{"formula": "(101) face of alpha-cristobalite SiO2 carrying 4.9 hydroxyls per square nanometre as single silanols", "case": "C atom (in C8H20HfN2; bonded to 3 H and C; one of 4 alike) of the adsorbed product of the step O-Hf(NEt2)3* + H → O-Hf(NEt2)2* + HNEt2 (earlier: Hf(NEt2)4 binds at O-H and loses NEt2 as HNEt2), 0.61 nm⁻² coverage", "xc": "r2SCAN ΔSCF on r2SCAN+rVV10 geometries", "remark": "not checked against measurements; the product may have lower forms", "core-level C 1s binding-energy shift (relative to C bonded to 3 H and C in gaseous Hf(NEt2)4) [eV]": -0.06, "initial-state part of the C 1s shift (relative to C bonded to 3 H and C in gaseous Hf(NEt2)4) [eV]": 0.30, "final-state (screening) part of the C 1s shift (relative to C bonded to 3 H and C in gaseous Hf(NEt2)4) [eV]": -0.36}
{"formula": "Al2O3 (amorphous, 7.2 surface F per nm²)", "case": "C atom (bonded to 2 H, C and Ga; one of 2 alike) of intact adsorbed GaEt3, 0.90 nm⁻² coverage", "xc": "r2SCAN ΔSCF on r2SCAN+rVV10 geometries", "remark": "not checked against measurements; one small patch, and a learned potential made the glass; the surface is metastable, as it has a lower form; a bond of the surface opens", "C 1s chemical shift relative to C bonded to 2 H, C and Ga in gas-phase Ga(C2H5)3 [eV]": 0.39, "initial-state C 1s CLS relative to C bonded to 2 H, C and Ga in gas-phase TEGa [eV]": 1.24, "final-state (screening) part of the C 1s shift (relative to C bonded to 2 H, C and Ga in gaseous GaEt3) [eV]": -0.85}